Computed values

formula  space group  theory  formation energy [eV per atom]
olivine-type Ca2GeO4  -  r2SCAN meta-GGA  -2.8
TaSe2  C2/m  r2SCAN+D4  -0.9
Sc22CsC17  P-1  r2SCAN meta-GGA  -0.5
Zr2N2Te  P-3m1  r2SCAN meta-GGA  -1.6